Calculations on B<sub>4</sub>O<sub>12</sub>Si<sub>3</sub> [P1, triclinic] with r²SCAN+rVV10 yield a volume of 11.6 Å³ per atom.

With r²SCAN+U, we obtain for B<sub>2</sub>CoGaO<sub>6</sub> [R-3, rhombohedral] a volume of 8.2 Å³ per atom.

With r²SCAN, we obtain for Fe<sub>2</sub>Te<sub>2</sub>Tl [Cmmm, orthorhombic] a volume of 25.7 Å³ per atom.

Calculations on Cu<sub>2</sub>MoO<sub>4</sub> [I-4, tetragonal] with r²SCAN+U yield a volume of 13.8 Å³ per atom.

Calculations on Ca<sub>2</sub>Ga<sub>3</sub>LaO<sub>8</sub> [Pmc2<sub>1</sub>, orthorhombic] with HSE06 yield a volume of 12.0 Å³ per atom.

Calculations on In<sub>7</sub>O<sub>12</sub>Sn [R-3, rhombohedral] with r²SCAN yield a volume of 13.3 Å³ per atom.

Calculations on Ge<sub>2</sub>Si [P-62m, hexagonal] with HSE06 yield a volume of 21.9 Å³ per atom.

Calculations on Sr3GeV2O9 [P-3m1] with r²SCAN yield a volume of 11.2 Å³ per atom.